{"formula": "Ga4BPAs4", "sg": "#44", "case": "under biaxial strain of +2% in the (100) plane", "xc": "LAK", "volume [A^3/atom]": 21.9}